First-principles data

| Compound | Space group | System | Theory | Result |
|---|---|---|---|---|
| HfGe | P6<sub>3</sub>/mmc | - | PBEsol | formation energy -0.52 eV/atom |
| Cu<sub>7</sub>AgIn | Imm2 | - | PBEsol | density of states within about 0.2 eV of the Fermi level 0.303 states/eV per atom |
| Ag<sub>2</sub>Al | Pmmn | -1% (001) biaxial strain | PET-OMat-S (machine-learned potential) | volume 17.0 Å³/atom |
| Ir2Ga5 | C2/c | - | r²SCAN | shortest distance from Ga to its first shell of neighbours 2.463 Å; longest distance from Ga to its first shell of neighbours 3.034 Å |